Simulation summary

| Formula | Space group | Case | Theory | E_f [eV] |
|---|---|---|---|---|
| N2TiZr2 | C2/m | neutral antisite Ti on the Zr sublattice (4-fold site), 30-atom cell, from the pure elements | MACE-MPA-0 (machine-learned potential) | 0.05 |